| crystal | system | functional | remark | result |
|---|---|---|---|---|
| B in place of one Al atom 4.7 Å below the Al(111) surface | B relaxes off the site | r2SCAN+rVV10 on rescaled rev-vdW-DF2 geometries | the same calculation in rev-vdW-DF2 missed its lab check on pure metals | substitution energy E_sub with BH₃ gas minus 3/2 H₂ as the B reservoir and solid Al as the Al reservoir 1.04 eV |
| Al in place of one Si atom in the top plane of the Si-terminated hexagonal MoSi2(10-11) surface | - | RPBE on rescaled rev-vdW-DF2 geometries | the same calculation in rev-vdW-DF2 missed its lab check on pure metals | ΔE_sub (Al from Al(s), Si to Si(s)) 0.22 eV; energy of segregation from the corresponding site 4.5 Å deep to this site (negative if favorable) 0.13 eV |
| IrAl(110) slab with one Si atom substituted at the Al site 2.2 Å below its Al/Ir-terminated surface | - | BEEF-vdW on rescaled rev-vdW-DF2 geometries | the same calculation in rev-vdW-DF2 missed its lab check on pure metals | ΔE_sub (Si from Si(s), Al to Al(s)) 0.65 eV; energy of segregation from the corresponding site 4.4 Å deep to this site (negative if favorable) -0.34 eV |
| one rhodium atom incorporated on the ruthenium sublattice of RuAl at 1.3 Å below the aluminum-terminated (100) face | - | r2SCAN+rVV10 on rescaled rev-vdW-DF2 geometries | the same calculation in rev-vdW-DF2 missed its lab check on pure metals | ΔE_sub (Rh from Rh(s), Ru to Ru(s)) -0.91 eV; energy of segregation from the corresponding site 4.3 Å deep to this site (negative if favorable) 0.19 eV |